Computed values

We ran r2SCAN molecular dynamics on one impact of a neutral 25 eV Kr atom on Si(100)-(2×1) surface with all dimers doubly occupied by H (one per dimer atom) (0° incidence, line of flight 1.92 Å from Si located 1.2 Å under the top and 0.14 Å from Si located 2.5 Å under the top, surface temperature 0 K) (remark: the slab is thin for this impact; one trajectory, not a mean) and found that its maximum depth d_max of Kr below the topmost host atom (negative above it) is 3.87 Å.